Calculated properties

compound & system & method & remark & shortest edge of the pseudocubic cell [Å] & middle edge of the pseudocubic cell [Å] & longest edge of the pseudocubic cell [Å] \\
\hline
P21/c Hf₀.₅Zr₀.₅O₂ with 6.25% of the cations replaced by Sc, charge-balanced by O vacancies at 1.56% site concentration & coherent with the (001) plane of the polar phase at +3% biaxial strain, in its own most stable orientation, one SQS supercell (Hf₁₅Zr₁₅Sc₂O₆₃) & r2SCAN+rVV10 & not checked against measurements & 5.095 & 5.191 & 5.398 \\
t-phase ZrO₂ (space group P42/nmc) & pinned to the (101) surface mesh of the polar phase at +3% biaxial strain, own lowest-energy film orientation & PBEsol & not checked against measurements; the tetragonal cell is distorted, and is tetragonal only on average & 5.066 & 5.202 & 5.204 \\
tetragonal (P42/nmc) Hf0.5Zr0.5O2 with Ga on 12.5% of the cation sites and compensating vacancies on 3.12% of the O sites & clamped to the polar phase's (001) plane at 0% biaxial strain, in its own lowest orientation, one quasi-random Hf14Zr14Ga4O62 cell & PBEsol & not checked against measurements; the tetragonal cell is distorted, and is tetragonal only on average & 5.013 & 5.049 & 5.244 \\
P42/nmc tetragonal Hf₀.₅Zr₀.₅O₂, Ca on 3.12% of cation sites, compensating O vacancies on 1.56% of O sites & coherent with the (001) plane of the polar phase at -1% biaxial strain, in its own most stable orientation, one SQS supercell (Zr₁₆Hf₁₅CaO₆₃) & LDA & not checked against measurements & 4.951 & 5.040 & 5.147 \\
N-substituted m-phase ZrO₂ (P21/c) with an anion-site N fraction of 3.12% and a compensating O-vacancy fraction of 1.56% & Zr₃₂O₆₁N₂ cell, energetically most favorable orientation of this phase when held to the polar phase's (111) plane at +2% equibiaxial strain & PBEsol & not checked against measurements & 4.968 & 5.131 & 5.331 \\
P21/c ZrO₂ with 3.12% of the cations replaced by Sr, charge-balanced by O vacancies at 1.56% site concentration & coherent with the (111) plane of the polar phase at +2% biaxial strain, in its own most stable orientation, one SQS supercell (Zr₃₁SrO₆₃) & r²SCAN & not checked against measurements & 4.999 & 5.172 & 5.360 \\
tetragonal (P42/nmc) HfO2 with La on 12.5% of the cation sites and compensating vacancies on 3.12% of the O sites & clamped to the polar phase's (001) plane at -2% biaxial strain, in its own lowest orientation, one quasi-random Hf28La4O62 cell & r²SCAN & not checked against measurements; the tetragonal cell is distorted, and is tetragonal only on average & 5.005 & 5.184 & 5.282 \\
Ge-substituted Pbca ZrO₂ (antipolar orthorhombic), Ge/(all cations) = 6.25% & coherent with the (111) plane of the polar phase at +3% biaxial strain, in its own most stable orientation, one SQS supercell (Zr₃₀Ge₂O₆₄) & LDA & not checked against measurements & 5.054 & 5.131 & 5.207 \\
tetragonal (P42/nmc) Hf0.5Zr0.5O2 with Al on 3.12% of the cation sites, Ga on 3.12% of the cation sites and compensating vacancies on 1.56% of the O sites & stress-free, one quasi-random Hf15Zr15AlGaO63 cell & PBEsol & not checked against measurements; the tetragonal cell has distorted in this method & 5.053 & 5.056 & 5.162 \\
tetragonal (P42/nmc) HfO2 with La on 12.5% of the cation sites and compensating vacancies on 3.12% of the O sites & stress-free, one quasi-random Hf28La4O62 cell & LDA & not checked against measurements; the tetragonal cell is distorted, and is tetragonal only on average; nearer to cubic than to tetragonal & 5.081 & 5.084 & 5.133 \\
monoclinic HfO₂ (P21/c) alloyed with Ce at 6.25% of the metal sites & coherent with the (111) plane of the polar phase at +2% biaxial strain, in its own most stable orientation, one SQS supercell (Hf₃₀Ce₂O₆₄) & LDA & not checked against measurements & 4.918 & 5.064 & 5.286 \\
tetragonal (P42/nmc) HfO2 with Y on 12.5% of the cation sites and compensating vacancies on 3.12% of the O sites, with the dopants filling adjacent cation planes in turn, normal to the polar phase's a axis & fully relaxed Hf₂₈Y₄O₆₂ supercell & LDA & the tetragonal cell is distorted, and is tetragonal only on average & 5.036 & 5.065 & 5.094 \\
monoclinic (P21/c) Hf₀.₅Zr₀.₅O₂ with Gd on 3.12% and Sc on 3.12% of cation sites and compensating vacancies on 1.56% of O sites & 0 GPa, Hf₁₅Zr₁₅GdScO₆₃ quasirandom supercell, single configuration & r2SCAN+rVV10 & not checked against measurements & 5.126 & 5.217 & 5.275 \\
N-substituted m-phase Hf₀.₅Zr₀.₅O₂ (P21/c) with an anion-site N fraction of 6.25% and a compensating O-vacancy fraction of 3.12% & 0 GPa, Hf₁₆Zr₁₆O₅₈N₄ quasirandom supercell, single configuration & r²SCAN & not checked against measurements & 5.154 & 5.197 & 5.325 \\
Y-doped m-ZrO₂ (P21/c, 6.25% cation substitution, 1.56% of O sites vacant for charge compensation, dopants filling successive cation planes normal to the polar-phase c axis) & fully relaxed Zr₃₀Y₂O₆₃ supercell & PBEsol & - & 5.156 & 5.217 & 5.317 \\
P21/c HfO₂ with 6.25% of the cations replaced by Al, charge-balanced by O vacancies at 1.56% site concentration & coherent with the (001) plane of the polar phase at -3% biaxial strain, in its own most stable orientation, one SQS supercell (Hf₃₀Al₂O₆₃) & r2SCAN+rVV10 & not checked against measurements & 4.848 & 5.066 & 5.370 \\
tetragonal HfO₂:Al,Ta (P42/nmc, 6.25% Al and 6.25% Ta relative to all cations) & coherent with the (001) plane of the polar phase at -2% biaxial strain, in its own most stable orientation, one SQS supercell (Hf₂₈Al₂Ta₂O₆₄) & PBEsol & not checked against measurements; the tetragonal cell is distorted, and is tetragonal only on average & 4.881 & 5.125 & 5.253 \\
antipolar Pbca-Hf₀.₅Zr₀.₅O₂ with 6.25% of the host cations replaced by gallium and 1.56% of the oxygen sites left vacant to compensate & coherent with the (111) plane of the polar phase at -3% biaxial strain, in its own most stable orientation, one SQS supercell (Hf₁₅Zr₁₅Ga₂O₆₃) & r2SCAN+rVV10 & not checked against measurements & 4.947 & 5.019 & 5.174 \\
Ce-substituted Pbca Hf₀.₅Zr₀.₅O₂ (antipolar orthorhombic), Ce/(all cations) = 6.25% & coherent with the (111) plane of the polar phase at 0% biaxial strain, in its own most stable orientation, one SQS supercell (Hf₁₅Zr₁₅Ce₂O₆₄) & PBEsol & not checked against measurements & 5.048 & 5.082 & 5.250 \\
monoclinic HfO₂ (P21/c) & pinned to the (011) surface mesh of the polar phase at 0% biaxial strain, own lowest-energy film orientation & PBEsol & not checked against measurements & 5.080 & 5.228 & 5.383 \\
tetragonal (P42/nmc) Hf₀.₇₅Zr₀.₂₅O₂ with uncompensated O vacancies on 3.12% of the O sites & 0 GPa, Hf₂₄Zr₈O₆₂ quasirandom supercell, single configuration & LDA & not checked against measurements & 5.003 & 5.010 & 5.094 \\
monoclinic Hf₀.₅Zr₀.₅O₂ (P21/c) & coherent with the (101) plane of the polar phase at -1% biaxial strain, in its own most stable orientation, one SQS supercell (Hf₁₆Zr₁₆O₆₄) & PBEsol & not checked against measurements; the monoclinic phase is strongly distorted & 4.984 & 5.172 & 5.481 \\
P42/nmc tetragonal ZrO₂, Cr on 6.25% of cation sites, compensating O vacancies on 1.56% of O sites & 0 GPa, Zr₃₀Cr₂O₆₃ quasirandom supercell, single configuration & r2SCAN+rVV10 & not checked against measurements & 5.078 & 5.080 & 5.195 \\
antipolar Pbca-ZrO₂ with 3.12% of the host cations replaced by calcium and 6.25% by tantalum & 0 GPa, Zr₂₉Ta₂CaO₆₄ quasirandom supercell, single configuration & PBEsol & not checked against measurements & 5.019 & 5.072 & 5.245 \\